film of Sc<sub>2</sub>S<sub>3</sub>(001) on Cu<sub>2</sub>O(110) by r2SCAN+rVV10 with HSE06 band edges → valence band offset E<sub>v</sub>(Sc<sub>2</sub>S<sub>3</sub>) − E<sub>v</sub>(Cu<sub>2</sub>O) -0.577 eV, conduction band offset E<sub>c</sub>(Sc<sub>2</sub>S<sub>3</sub>) − E<sub>c</sub>(Cu<sub>2</sub>O) -0.597 eV
film of Cu<sub>2</sub>ZnGeTe<sub>4</sub>(001) on MgSe(100) by r2SCAN+rVV10 with HSE06 band edges → valence band offset E<sub>v</sub>(Cu<sub>2</sub>ZnGeTe<sub>4</sub>) − E<sub>v</sub>(MgSe) 0.789 eV, conduction band offset E<sub>c</sub>(Cu<sub>2</sub>ZnGeTe<sub>4</sub>) − E<sub>c</sub>(MgSe) -1.36 eV
film of BaSnO<sub>3</sub>(100) on Ba<sub>3</sub>P<sub>2</sub>O<sub>8</sub>(0001) by r2SCAN+rVV10 with HSE06 band edges → valence band offset E<sub>v</sub>(BaSnO<sub>3</sub>) − E<sub>v</sub>(Ba<sub>3</sub>P<sub>2</sub>O<sub>8</sub>) 0.227 eV, conduction band offset E<sub>c</sub>(BaSnO<sub>3</sub>) − E<sub>c</sub>(Ba<sub>3</sub>P<sub>2</sub>O<sub>8</sub>) -4.25 eV
film of Na<sub>2</sub>Se(110) on monoclinic BiVO<sub>4</sub>(11-1) by r2SCAN+rVV10 with HSE06 band edges → valence band offset E<sub>v</sub>(Na<sub>2</sub>Se) − E<sub>v</sub>(BiVO<sub>4</sub>) 1.32 eV, conduction band offset E<sub>c</sub>(Na<sub>2</sub>Se) − E<sub>c</sub>(BiVO<sub>4</sub>) 1.13 eV
film of Zr<sub>3</sub>N<sub>4</sub>(101) on SnO<sub>2</sub>(100) by r2SCAN+rVV10 with HSE06 band edges → valence band offset E<sub>v</sub>(Zr<sub>3</sub>N<sub>4</sub>) − E<sub>v</sub>(SnO<sub>2</sub>) 2.97 eV, conduction band offset E<sub>c</sub>(Zr<sub>3</sub>N<sub>4</sub>) − E<sub>c</sub>(SnO<sub>2</sub>) 2.08 eV
film of AlInN<sub>2</sub>(110) [wurtzite (10-10)] on monoclinic HfO<sub>2</sub>(10-1) by r2SCAN+rVV10 with HSE06 band edges → valence band offset E<sub>v</sub>(AlInN<sub>2</sub>) − E<sub>v</sub>(HfO<sub>2</sub>) 1.02 eV, conduction band offset E<sub>c</sub>(AlInN<sub>2</sub>) − E<sub>c</sub>(HfO<sub>2</sub>) -2.13 eV
film of NdScO<sub>3</sub>(001) on CuInS<sub>2</sub>(110), lattice match 2 by r2SCAN+rVV10 with HSE06 band edges (remark: 4f levels left out) → valence band offset E<sub>v</sub>(NdScO<sub>3</sub>) − E<sub>v</sub>(CuInS<sub>2</sub>) -1.87 eV, conduction band offset E<sub>c</sub>(NdScO<sub>3</sub>) − E<sub>c</sub>(CuInS<sub>2</sub>) 3.06 eV
P42/mnm GeO2(101) on Pnma SrCaSn(001) by r2SCAN+rVV10 with HSE06 band edges → valence band offset E<sub>v</sub>(GeO<sub>2</sub>) − E<sub>v</sub>(SrCaSn) -3.54 eV, conduction band offset E<sub>c</sub>(GeO<sub>2</sub>) − E<sub>c</sub>(SrCaSn) -0.408 eV
film of TiCoSb(110) on cubic GeTe(110), lattice match 4 by r2SCAN+rVV10 with HSE06 band edges → valence band offset E<sub>v</sub>(TiCoSb) − E<sub>v</sub>(GeTe) -0.918 eV, conduction band offset E<sub>c</sub>(TiCoSb) − E<sub>c</sub>(GeTe) 0.201 eV
Fm-3m CaF2(111) on R-3m Sb2Te3(0001) by r2SCAN+rVV10 with HSE06 band edges → valence band offset E<sub>v</sub>(CaF<sub>2</sub>) − E<sub>v</sub>(Sb<sub>2</sub>Te<sub>3</sub>) -5.27 eV, conduction band offset E<sub>c</sub>(CaF<sub>2</sub>) − E<sub>c</sub>(Sb<sub>2</sub>Te<sub>3</sub>) 4.01 eV
film of SrGd<sub>2</sub>O<sub>4</sub>(100) on hexagonal MoTe<sub>2</sub>(0001) by r2SCAN+rVV10 with HSE06 band edges (remark: 4f levels left out) → valence band offset E<sub>v</sub>(SrGd<sub>2</sub>O<sub>4</sub>) − E<sub>v</sub>(MoTe<sub>2</sub>) -0.464 eV, conduction band offset E<sub>c</sub>(SrGd<sub>2</sub>O<sub>4</sub>) − E<sub>c</sub>(MoTe<sub>2</sub>) 3.41 eV
film of BaAgP(0001) on hexagonal MoTe<sub>2</sub>(0001) by r2SCAN+rVV10 with HSE06 band edges → valence band offset E<sub>v</sub>(BaAgP) − E<sub>v</sub>(MoTe<sub>2</sub>) 1.37 eV, conduction band offset E<sub>c</sub>(BaAgP) − E<sub>c</sub>(MoTe<sub>2</sub>) 0.895 eV
film of Mg<sub>2</sub>Sn(111) on Xe(111) by r2SCAN+rVV10 with HSE06 band edges → valence band offset E<sub>v</sub>(Mg<sub>2</sub>Sn) − E<sub>v</sub>(Xe) 4.73 eV, conduction band offset E<sub>c</sub>(Mg<sub>2</sub>Sn) − E<sub>c</sub>(Xe) -2.20 eV
film of BaSe(100) on Ag<sub>2</sub>ZnSiS<sub>4</sub>(010) by r2SCAN+rVV10 with HSE06 band edges → valence band offset E<sub>v</sub>(BaSe) − E<sub>v</sub>(Ag<sub>2</sub>ZnSiS<sub>4</sub>) 0.616 eV, conduction band offset E<sub>c</sub>(BaSe) − E<sub>c</sub>(Ag<sub>2</sub>ZnSiS<sub>4</sub>) 0.303 eV
film of Bi<sub>2</sub>O<sub>2</sub>Se(101) on Si(100), lattice match 4 by r2SCAN+rVV10 with HSE06 band edges → valence band offset E<sub>v</sub>(Bi<sub>2</sub>O<sub>2</sub>Se) − E<sub>v</sub>(Si) -0.706 eV, conduction band offset E<sub>c</sub>(Bi<sub>2</sub>O<sub>2</sub>Se) − E<sub>c</sub>(Si) -0.873 eV
film of Ge<sub>2</sub>Sb<sub>2</sub>Te<sub>5</sub>(0001) on YOF(0001) by r2SCAN+rVV10 with HSE06 band edges → valence band offset E<sub>v</sub>(Ge<sub>2</sub>Sb<sub>2</sub>Te<sub>5</sub>) − E<sub>v</sub>(YOF) 2.83 eV, conduction band offset E<sub>c</sub>(Ge<sub>2</sub>Sb<sub>2</sub>Te<sub>5</sub>) − E<sub>c</sub>(YOF) -3.50 eV
film of BaTiF<sub>6</sub>(11-20) on hexagonal MoTe<sub>2</sub>(0001) by r2SCAN+rVV10 with HSE06 band edges → valence band offset E<sub>v</sub>(BaTiF<sub>6</sub>) − E<sub>v</sub>(MoTe<sub>2</sub>) -5.49 eV, conduction band offset E<sub>c</sub>(BaTiF<sub>6</sub>) − E<sub>c</sub>(MoTe<sub>2</sub>) -0.0601 eV
film of InGaZnO<sub>4</sub>(11-20) on ScTaO<sub>4</sub>(010) by r2SCAN+rVV10 with HSE06 band edges → valence band offset E<sub>v</sub>(InGaZnO<sub>4</sub>) − E<sub>v</sub>(ScTaO<sub>4</sub>) 0.608 eV, conduction band offset E<sub>c</sub>(InGaZnO<sub>4</sub>) − E<sub>c</sub>(ScTaO<sub>4</sub>) -2.20 eV
film of BaI<sub>2</sub>(100) on SrTiO<sub>3</sub>(100) by r2SCAN+rVV10 with HSE06 band edges → valence band offset E<sub>v</sub>(BaI<sub>2</sub>) − E<sub>v</sub>(SrTiO<sub>3</sub>) 1.92 eV, conduction band offset E<sub>c</sub>(BaI<sub>2</sub>) − E<sub>c</sub>(SrTiO<sub>3</sub>) 2.48 eV
film of Ba<sub>3</sub>TiS<sub>5</sub>(001) on RuP<sub>2</sub>(101) by r2SCAN+rVV10 with HSE06 band edges → valence band offset E<sub>v</sub>(Ba<sub>3</sub>TiS<sub>5</sub>) − E<sub>v</sub>(RuP<sub>2</sub>) -0.736 eV, conduction band offset E<sub>c</sub>(Ba<sub>3</sub>TiS<sub>5</sub>) − E<sub>c</sub>(RuP<sub>2</sub>) 0.422 eV
Fm-3m GeTe(110) on Fddd Sc2Te3(001) by r2SCAN+rVV10 with HSE06 band edges → valence band offset E<sub>v</sub>(GeTe) − E<sub>v</sub>(Sc<sub>2</sub>Te<sub>3</sub>) 0.0317 eV, conduction band offset E<sub>c</sub>(GeTe) − E<sub>c</sub>(Sc<sub>2</sub>Te<sub>3</sub>) -0.0155 eV
film of Nd<sub>2</sub>O<sub>3</sub>(0001) on Si(111) by r2SCAN+rVV10 with HSE06 band edges (remark: 4f levels left out) → valence band offset E<sub>v</sub>(Nd<sub>2</sub>O<sub>3</sub>) − E<sub>v</sub>(Si) -3.62 eV, conduction band offset E<sub>c</sub>(Nd<sub>2</sub>O<sub>3</sub>) − E<sub>c</sub>(Si) 0.539 eV
film of hexagonal MoTe<sub>2</sub>(0001) on SrO(100) by r2SCAN+rVV10 with HSE06 band edges → valence band offset E<sub>v</sub>(MoTe<sub>2</sub>) − E<sub>v</sub>(SrO) 0.199 eV, conduction band offset E<sub>c</sub>(MoTe<sub>2</sub>) − E<sub>c</sub>(SrO) -3.37 eV
film of LiC(101) on CuGaS<sub>2</sub>(110), lattice match 3 by r2SCAN+rVV10 with HSE06 band edges → valence band offset E<sub>v</sub>(LiC) − E<sub>v</sub>(CuGaS<sub>2</sub>) -2.41 eV, conduction band offset E<sub>c</sub>(LiC) − E<sub>c</sub>(CuGaS<sub>2</sub>) 0.0486 eV
film of Ca<sub>4</sub>Al<sub>6</sub>O<sub>13</sub>(100) on MgO(100) by r2SCAN+rVV10 with HSE06 band edges → valence band offset E<sub>v</sub>(Ca<sub>4</sub>Al<sub>6</sub>O<sub>13</sub>) − E<sub>v</sub>(MgO) -1.02 eV, conduction band offset E<sub>c</sub>(Ca<sub>4</sub>Al<sub>6</sub>O<sub>13</sub>) − E<sub>c</sub>(MgO) -2.12 eV
film of RbErS<sub>2</sub>(0001) on rhombohedral Al<sub>2</sub>O<sub>3</sub>(0001) by r2SCAN+rVV10 with HSE06 band edges (remark: 4f levels left out) → valence band offset E<sub>v</sub>(RbErS<sub>2</sub>) − E<sub>v</sub>(Al<sub>2</sub>O<sub>3</sub>) 2.62 eV, conduction band offset E<sub>c</sub>(RbErS<sub>2</sub>) − E<sub>c</sub>(Al<sub>2</sub>O<sub>3</sub>) -2.41 eV
film of Ca<sub>5</sub>P<sub>3</sub>O<sub>12</sub>F(11-20) on InGaN<sub>2</sub>(110) [wurtzite (10-10)] by r2SCAN+rVV10 with HSE06 band edges → valence band offset E<sub>v</sub>(Ca<sub>5</sub>P<sub>3</sub>O<sub>12</sub>F) − E<sub>v</sub>(InGaN<sub>2</sub>) -1.84 eV, conduction band offset E<sub>c</sub>(Ca<sub>5</sub>P<sub>3</sub>O<sub>12</sub>F) − E<sub>c</sub>(InGaN<sub>2</sub>) 4.11 eV
P-3m1 CaCd2As2(10-11) on F-43m InP(100) by r2SCAN+rVV10 with HSE06 band edges → valence band offset E<sub>v</sub>(CaCd<sub>2</sub>As<sub>2</sub>) − E<sub>v</sub>(InP) 0.546 eV, conduction band offset E<sub>c</sub>(CaCd<sub>2</sub>As<sub>2</sub>) − E<sub>c</sub>(InP) 0.0692 eV
film of MgV<sub>2</sub>O<sub>6</sub>(10-1) on CaF<sub>2</sub>(110), lattice match 4 by r2SCAN+rVV10 with HSE06 band edges → valence band offset E<sub>v</sub>(MgV<sub>2</sub>O<sub>6</sub>) − E<sub>v</sub>(CaF<sub>2</sub>) 1.56 eV, conduction band offset E<sub>c</sub>(MgV<sub>2</sub>O<sub>6</sub>) − E<sub>c</sub>(CaF<sub>2</sub>) -3.95 eV
film of PbS(100) on PbBrF(001), lattice match 2 by r2SCAN+rVV10 with HSE06 band edges → valence band offset E<sub>v</sub>(PbS) − E<sub>v</sub>(PbBrF) 3.31 eV, conduction band offset E<sub>c</sub>(PbS) − E<sub>c</sub>(PbBrF) 0.494 eV
film of NbFeSb(110) on CuGaS<sub>2</sub>(110) by r2SCAN+rVV10 with HSE06 band edges → valence band offset E<sub>v</sub>(NbFeSb) − E<sub>v</sub>(CuGaS<sub>2</sub>) 0.198 eV, conduction band offset E<sub>c</sub>(NbFeSb) − E<sub>c</sub>(CuGaS<sub>2</sub>) -0.729 eV
film of CaI<sub>2</sub>(0001) on As<sub>2</sub>Te<sub>3</sub>(201) by r2SCAN+rVV10 with HSE06 band edges → valence band offset E<sub>v</sub>(CaI<sub>2</sub>) − E<sub>v</sub>(As<sub>2</sub>Te<sub>3</sub>) -1.92 eV, conduction band offset E<sub>c</sub>(CaI<sub>2</sub>) − E<sub>c</sub>(As<sub>2</sub>Te<sub>3</sub>) 1.70 eV